An O atom (bonded to 2 Ga and 1 Zn; 3.86 Å from the defect) at interstitial H (charge +1; as a hydroxyl; nearest metals Zn at 2.3 Å, Ga at 2.4 Å, Zn at 2.6 Å, Zn at 2.8 Å and Ga at 3.1 Å) in amorphous oxide of Ga and Zn in the atomic ratio 2:1 was studied in r2SCAN (remark: such values missed their lab check; a learned potential made the glass), where its quadrupole coupling C_Q of ¹⁷O equals 4.64 MHz and its field-gradient asymmetry η equals 0.60. An O atom (bonded to 1 In and 2 Ga; 2.62 Å from the defect) at an O vacancy (charge 0; the missing O was bonded to 1 In and 2 Ga; nearest metals Ga at 1.6 Å, Ga at 1.7 Å, In at 2.2 Å, In at 3.3 Å and Ga at 3.5 Å) in amorphous oxide of In and Ga in the atomic ratio 1:2 was studied in LAK on r2SCAN geometries (remark: such values missed their lab check; a learned potential made the glass), where its quadrupole coupling C_Q of ¹⁷O equals 5.77 MHz. Within r2SCAN, an O atom (of a hydroxyl; neighbours Ga at 1.84 Å (which has 4 O), Ga at 1.89 Å (5 O); H at 1.044 Å; 1.04 Å from the defect) at interstitial H (charge +1; as a hydroxyl; nearest metals Ga at 2.3 Å, Ga at 2.4 Å, Zn at 2.4 Å, Ga at 2.7 Å and Ga at 2.8 Å) in amorphous oxide of Ga and Zn in the atomic ratio 5:1 (remark: such values missed their lab check; a learned potential made the glass) is found to have a quadrupole coupling C_Q of ¹⁷O of 4.22 MHz and a field-gradient asymmetry η of 0.36. An O atom (bonded to 3 In and 1 Zn; 3.48 Å from the defect) at interstitial H (charge -1; as H on metal; nearest metals Ga at 1.6 Å, Zn at 1.9 Å, Zn at 2.3 Å, In at 3.0 Å and Zn at 3.2 Å) in a-InGaZnO (In:Ga:Zn = 1:1:2) was studied in r2SCAN (remark: such values missed their lab check; a learned potential made the glass; usually not the lowest form at this charge; includes a lasting rearrangement of the glass), where its quadrupole coupling C_Q of ¹⁷O equals -1.47 MHz and its field-gradient asymmetry η equals 0.83.